First-principles data

According to LAK on r2SCAN geometries, an H atom (of a hydroxyl; nearest O at 1.011 and 1.56 Å; its O has Ga at 1.90 Å (which has 4 O), Zn at 2.04 Å (4 O), Zn at 2.26 Å (5 O)) at interstitial H (charge +1; as a hydroxyl; nearest metals Zn at 2.3 Å, Zn at 2.5 Å, Ga at 2.6 Å, Zn at 2.8 Å and Zn at 2.9 Å) in amorphous gallium zinc oxide with an atomic Ga:Zn ratio of 1:2 (remark: such values missed their lab check, which had only other elements; a learned potential made the glass) has a C_Q(²H) of 0.162 MHz and a quadrupole asymmetry parameter η of 0.05.
According to HSE06 on r2SCAN geometries, an H atom (of a hydroxyl; nearest O at 0.967 and 2.29 Å; its O has Ga at 1.99 Å (which has 5 O), Ga at 2.18 Å (6 O), In at 2.25 Å (6 O)) at interstitial H (charge -1; as a hydroxyl; nearest metals Ga at 2.4 Å, Ga at 2.7 Å, In at 2.7 Å, Ga at 2.8 Å and In at 3.2 Å) in amorphous In-Ga oxide (In:Ga = 1:5) (remark: such values missed their lab check, which had only other elements; a learned potential made the glass; it may ionize in a larger cell; metals trap two of the electrons, and in HSE06 such forms are almost never as stable as charge +1) has a C_Q(²H) of 0.301 MHz and a quadrupole asymmetry parameter η of 0.03.
According to r2SCAN meta-GGA, an H atom (neighbours Ga at 1.58 Å (which has 3 O), Ga at 1.76 Å (4 O); nearest O at 2.29 and 2.45 Å) at an O vacancy with one H 4.0 Å away (charge +1; as H on metal; the missing O was bonded to 3 Ga; the metals nearest to the vacant site are Ga at 1.7 Å, Ga at 2.1 Å, Ga at 2.4 Å, Ga at 3.0 Å and Ga at 3.4 Å) in amorphous Ga-Zn oxide (Ga:Zn = 5:1) (remark: such values missed their lab check, which had only other elements; a learned potential made the glass; includes a lasting rearrangement of the glass) has a C_Q(²H) of 0.105 MHz and a quadrupole asymmetry parameter η of 0.14.
At the HSE06 on r2SCAN geometries level, an H atom (of a hydroxyl; nearest O at 0.968 and 2.61 Å; its O has Zn at 1.99 Å (which has 4 O), In at 2.35 Å (6 O), Zn at 2.42 Å (5 O)) at interstitial H (charge -1; as a hydroxyl; nearest metals Zn at 2.4 Å, Zn at 2.7 Å, Zn at 2.7 Å, In at 2.8 Å and In at 2.9 Å) in amorphous In-Zn oxide (In:Zn = 1:3) (remark: such values missed their lab check, which had only other elements; a learned potential made the glass; it may ionize in a larger cell; metals trap two of the electrons, and in HSE06 such forms are almost never as stable as charge +1; includes a lasting rearrangement of the glass) shows a C_Q(²H) of 0.303 MHz and a quadrupole asymmetry parameter η of 0.03.
At the HSE06 on r2SCAN geometries level, an H atom (of a hydroxyl; nearest O at 0.971 and 2.42 Å; its O has Ga at 1.87 Å (which has 4 O), In at 2.25 Å (6 O)) at interstitial H (charge +1; as a hydroxyl; nearest metals Ga at 2.3 Å, In at 2.8 Å, Ga at 3.0 Å, Zn at 3.1 Å and Ga at 3.2 Å) in In-Ga-Zn oxide (amorphous, 1:4:1 metal atomic ratio) (remark: such values missed their lab check, which had only other elements; a learned potential made the glass; includes a lasting rearrangement of the glass) shows a C_Q(²H) of 0.285 MHz and a quadrupole asymmetry parameter η of 0.11.
At the r2SCAN meta-GGA level, an H atom (of a hydroxyl; nearest O at 1.038 and 1.48 Å; its O has Ga at 1.90 Å (which has 4 O), In at 2.22 Å (6 O), In at 2.47 Å (6 O)) at interstitial H (charge -1; as a hydroxyl; nearest metals Ga at 2.3 Å, Ga at 2.4 Å, In at 2.8 Å, In at 2.8 Å and Zn at 2.9 Å) in amorphous In-Ga-Zn oxide (In:Ga:Zn = 1:1:2) (remark: such values missed their lab check, which had only other elements; a learned potential made the glass; it may ionize in a larger cell; metals trap two of the electrons, and in HSE06 such forms are almost never as stable as charge +1; includes a lasting rearrangement of the glass) shows a C_Q(²H) of 0.119 MHz and a quadrupole asymmetry parameter η of 0.23.
According to LAK on r2SCAN geometries, an H atom (neighbours In at 1.85 Å (which has 4 O), In at 2.03 Å (5 O); nearest O at 2.43 and 2.44 Å) at an O vacancy holding one H (charge -1; as H on metal; the missing O was bonded to 4 In; nearest metals In at 1.8 Å, In at 1.9 Å, In at 2.1 Å, In at 2.8 Å and Ga at 3.7 Å) in In-Ga-Zn oxide (amorphous, 5:1:3 metal atomic ratio) (remark: such values missed their lab check, which had only other elements; a learned potential made the glass; it may ionize in a larger cell; metals trap two of the electrons, and in HSE06 such forms are almost never as stable as charge +1) has a C_Q(²H) of 0.047 MHz and a quadrupole asymmetry parameter η of 0.50.
At the LAK on r2SCAN geometries level, an H atom (neighbours Zn at 1.68 Å (which has 3 O), Zn at 1.90 Å (3 O), Zn at 2.09 Å (4 O); nearest O at 2.65 and 2.95 Å) at an O vacancy holding one H (charge +1; as H on metal; the missing O was bonded to 1 Ga and 3 Zn; nearest metals Zn at 1.7 Å, Zn at 2.1 Å, Zn at 2.2 Å, Ga at 3.0 Å and Zn at 3.4 Å) in amorphous gallium zinc oxide with an atomic Ga:Zn ratio of 1:5 (remark: such values missed their lab check, which had only other elements; a learned potential made the glass) shows a C_Q(²H) of 0.054 MHz and a quadrupole asymmetry parameter η of 0.30.
At the r2SCAN meta-GGA level, an H atom (of a hydroxyl; nearest O at 0.990 and 1.66 Å; its O has Ga at 1.98 Å (which has 5 O), In at 2.03 Å (4 O)) at interstitial H (charge +1; as a hydroxyl; nearest metals In at 2.4 Å, Ga at 2.4 Å, Ga at 2.5 Å, In at 2.6 Å and In at 3.8 Å) in amorphous indium gallium oxide with an atomic In:Ga ratio of 1:1 (remark: such values missed their lab check, which had only other elements; a learned potential made the glass) shows a C_Q(²H) of 0.210 MHz and a quadrupole asymmetry parameter η of 0.08.
According to HSE06 on r2SCAN geometries, an H atom (neighbours Ga at 1.71 Å (which has 4 O), Ga at 1.87 Å (4 O); nearest O at 2.45 and 2.65 Å) at an O vacancy holding one H (charge -1; as H on metal; the missing O was bonded to 2 In and 1 Ga; nearest metals Ga at 1.6 Å, In at 1.6 Å, In at 2.8 Å, Ga at 3.2 Å and Zn at 3.5 Å) in amorphous In-Ga-Zn oxide (In:Ga:Zn = 2:1:2) (remark: such values missed their lab check, which had only other elements; a learned potential made the glass; it may ionize in a larger cell; metals trap two of the electrons, and in HSE06 such forms are almost never as stable as charge +1) has a C_Q(²H) of 0.072 MHz and a quadrupole asymmetry parameter η of 0.09.
At the r2SCAN meta-GGA level, an H atom (neighbours In at 2.01 Å (which has 4 O), In at 2.06 Å (5 O); nearest O at 2.57 and 2.58 Å) at an O vacancy holding one H (charge -1; as H on metal; the missing O was bonded to 3 In; nearest metals In at 1.7 Å, In at 2.0 Å, In at 2.3 Å, In at 2.9 Å and Zn at 3.4 Å) in amorphous In-Zn oxide (In:Zn = 5:1) (remark: such values missed their lab check, which had only other elements; a learned potential made the glass; the structure isn't a minimum in HSE06; it may ionize in a larger cell; metals trap two of the electrons, and in HSE06 such forms are almost never as stable as charge +1) shows a C_Q(²H) of 0.023 MHz and a quadrupole asymmetry parameter η of 0.76.
At the r2SCAN meta-GGA level, an H atom (of a hydroxyl; nearest O at 0.973 and 1.95 Å; its O has Zn at 2.02 Å (which has 4 O), In at 2.11 Å (6 O)) at interstitial H (charge -1; as a hydroxyl; nearest metals Zn at 2.6 Å, Ga at 2.7 Å, In at 2.7 Å, In at 2.7 Å and Zn at 3.1 Å) in In-Ga-Zn oxide (amorphous, 2:1:1 metal atomic ratio) (remark: such values missed their lab check, which had only other elements; a learned potential made the glass; it may ionize in a larger cell; metals trap two of the electrons, and in HSE06 such forms are almost never as stable as charge +1) shows a C_Q(²H) of 0.265 MHz and a quadrupole asymmetry parameter η of 0.05.
According to LAK on r2SCAN geometries, an H atom (of a hydroxyl; nearest O at 0.973 and 2.24 Å; its O has Ga at 1.90 Å (which has 4 O), In at 2.27 Å (6 O), In at 2.60 Å (6 O)) at interstitial H (charge -1; as a hydroxyl; nearest metals Ga at 2.5 Å, In at 2.7 Å, In at 3.0 Å, Ga at 3.1 Å and Zn at 3.1 Å) in In-Ga-Zn oxide (amorphous, 1:2:1 metal atomic ratio) (remark: such values missed their lab check, which had only other elements; a learned potential made the glass; it may ionize in a larger cell; metals trap two of the electrons, and in HSE06 such forms are almost never as stable as charge +1) has a C_Q(²H) of 0.274 MHz and a quadrupole asymmetry parameter η of 0.06.
At the r2SCAN meta-GGA level, an H atom (neighbours In at 2.11 Å (which has 6 O), In at 2.20 Å (5 O), In at 2.40 Å (5 O); nearest O at 2.44 and 2.61 Å) at interstitial H (charge -1; as H on metal; nearest metals In at 2.1 Å, In at 2.2 Å, In at 2.4 Å, In at 2.5 Å and In at 3.2 Å) in amorphous form of In2O3 (remark: such values missed their lab check, which had only other elements; a learned potential made the glass; usually not the lowest form at this charge; includes a lasting rearrangement of the glass) shows a C_Q(²H) of -0.019 MHz and a quadrupole asymmetry parameter η of 0.20.
According to LAK on r2SCAN geometries, an H atom (of a hydroxyl; nearest O at 0.971 and 2.10 Å; its O has Ga at 1.93 Å (which has 5 O), Zn at 2.18 Å (5 O), Zn at 2.24 Å (5 O)) at interstitial H (charge +1; as a hydroxyl; nearest metals Ga at 2.3 Å, Zn at 2.6 Å, Zn at 2.6 Å, Ga at 3.0 Å and Zn at 3.3 Å) in amorphous gallium zinc oxide with an atomic Ga:Zn ratio of 2:1 (remark: such values missed their lab check, which had only other elements; a learned potential made the glass) has a C_Q(²H) of 0.285 MHz and a quadrupole asymmetry parameter η of 0.04.
At the LAK on r2SCAN geometries level, an H atom (of a hydroxyl; nearest O at 0.979 and 2.14 Å; its O has In at 2.19 Å (which has 6 O), In at 2.24 Å (6 O), In at 2.48 Å (6 O)) at interstitial H (charge +1; as a hydroxyl; nearest metals In at 2.5 Å, In at 2.7 Å, In at 2.9 Å, In at 3.0 Å and In at 3.1 Å) in amorphous indium gallium oxide with an atomic In:Ga ratio of 3:1 (remark: such values missed their lab check, which had only other elements; a learned potential made the glass) shows a C_Q(²H) of 0.258 MHz and a quadrupole asymmetry parameter η of 0.04.
At the LAK on r2SCAN geometries level, an H atom (neighbours Ga at 1.64 Å (which has 3 O), Zn at 1.89 Å (4 O); nearest O at 2.64 and 2.66 Å) at an O vacancy holding one H (charge +1; as H on metal; the missing O was bonded to 1 Ga and 3 Zn; nearest metals Ga at 1.8 Å, Zn at 2.1 Å, Zn at 2.4 Å, Zn at 2.5 Å and In at 3.2 Å) in In-Ga-Zn oxide (amorphous, 3:2:1 metal atomic ratio) (remark: such values missed their lab check, which had only other elements; a learned potential made the glass) shows a C_Q(²H) of 0.068 MHz and a quadrupole asymmetry parameter η of 0.28.
At the HSE06 on r2SCAN geometries level, an H atom (neighbours Zn at 1.64 Å (which has 4 O), In at 1.86 Å (4 O); nearest O at 2.44 and 2.53 Å) at interstitial H (charge -1; as H on metal; nearest metals Zn at 1.6 Å, In at 1.9 Å, Ga at 2.8 Å, In at 2.9 Å and Ga at 3.0 Å) in In-Ga-Zn oxide (amorphous, 4:1:1 metal atomic ratio) (remark: such values missed their lab check, which had only other elements; a learned potential made the glass; usually not the lowest form at this charge; includes a lasting rearrangement of the glass) shows a C_Q(²H) of 0.053 MHz and a quadrupole asymmetry parameter η of 0.76.
At the HSE06 on r2SCAN geometries level, an H atom (of a hydroxyl; nearest O at 0.984 and 1.83 Å; its O has Zn at 2.03 Å (which has 5 O), In at 2.27 Å (6 O), In at 2.36 Å (5 O)) at interstitial H (charge +1; as a hydroxyl; nearest metals Zn at 2.5 Å, Zn at 2.6 Å, Zn at 2.6 Å, In at 2.6 Å and In at 2.8 Å) in amorphous indium zinc oxide with an atomic In:Zn ratio of 1:1 (remark: such values missed their lab check, which had only other elements; a learned potential made the glass) shows a C_Q(²H) of 0.236 MHz and a quadrupole asymmetry parameter η of 0.03.
At the LAK on r2SCAN geometries level, an H atom (neighbours Zn at 1.64 Å (which has 3 O), Zn at 1.75 Å (3 O); nearest O at 2.64 and 2.84 Å) at two interstitial H from a split H2 (charge 0; as one H on metal and a hydroxyl; the metals nearest to either H are Zn at 1.6 Å, Zn at 1.7 Å, In at 2.6 Å, Zn at 2.6 Å and In at 2.6 Å) in amorphous indium zinc oxide with an atomic In:Zn ratio of 2:1 (remark: such values missed their lab check, which had only other elements; a learned potential made the glass) shows a C_Q(²H) of 0.060 MHz and a quadrupole asymmetry parameter η of 0.39.
At the r2SCAN meta-GGA level, an H atom (neighbours Ga at 1.69 Å (which has 4 O), In at 2.12 Å (4 O), In at 2.34 Å (4 O); nearest O at 2.50 and 2.52 Å) at an O vacancy holding one H (charge +1; as H on metal; the missing O was bonded to 2 In and 1 Ga; nearest metals Ga at 1.7 Å, In at 2.2 Å, In at 2.3 Å, Ga at 3.0 Å and Zn at 3.1 Å) in low-density a-InGaZnO4 (ρ = 4.75 g/cm³) (remark: such values missed their lab check, which had only other elements; a learned potential made the glass) shows a C_Q(²H) of 0.055 MHz and a quadrupole asymmetry parameter η of 0.45.
According to r2SCAN meta-GGA, an H atom (neighbours In at 1.77 Å (which has 4 O); nearest O at 2.61 and 2.74 Å) at an O vacancy holding two H (charge 0; as two H on metals; the missing O was bonded to 1 In and 2 Zn; nearest metals Zn at 1.9 Å, In at 2.1 Å, Zn at 2.1 Å, Zn at 2.8 Å and Zn at 3.0 Å) in amorphous In-Ga-Zn oxide (In:Ga:Zn = 5:1:6) (remark: such values missed their lab check, which had only other elements; a learned potential made the glass; includes a lasting rearrangement of the glass) has a C_Q(²H) of 0.051 MHz and a quadrupole asymmetry parameter η of 0.04.
At the LAK on r2SCAN geometries level, an H atom (neighbours In at 1.94 Å (which has 5 O), In at 1.99 Å (5 O); nearest O at 2.71 and 2.74 Å) at an O vacancy holding two H (charge 0; as two H on metals; the missing O was bonded to 4 In; nearest metals In at 2.1 Å, In at 2.2 Å, In at 2.4 Å, In at 2.6 Å and In at 3.8 Å) in In-Ga-Zn oxide (amorphous, 3:1:1 metal atomic ratio) (remark: such values missed their lab check, which had only other elements; a learned potential made the glass; the structure isn't a minimum in HSE06) shows a C_Q(²H) of 0.052 MHz and a quadrupole asymmetry parameter η of 0.19.